DFT results

* Cr1 Rb1 S1 Te1 (Cm): optB86b-vdW+U (remark: doubtful: it includes the strain energy of another functional's geometry) alloy formation enthalpy from the R3m parent compounds RbCrS2 and RbCrTe2 60.66 meV/atom